DFT results

According to rVV10, NbV3Ni8 (Immm, orthorhombic) (remark: doubtful: it includes the strain energy of another functional's geometry) has a ΔH_mix relative to NbNi2 (I4/mmm) and VNi2 (I4/mmm) of 11.86 meV/atom.
At the r²SCAN level, NbVNi4 (Cmmm, orthorhombic) (remark: doubtful: the cell and its end members may not have kept one structure) shows a ΔH_mix relative to NbNi2 (I4/mmm) and VNi2 (I4/mmm) of 20.02 meV/atom.